Compound & Space group & Method & ρ [g/cm^3] & Energy relative to competing phases [meV/atom] & Cohesive energy [eV per atom] \\
\hline
LiRuF6 & R-3 & DFT-r2SCAN & 3.74 & -103 & 3.98 \\
LaPdBi & F-43m & r²SCAN+rVV10 & 9.23 & -83 & 4.83 \\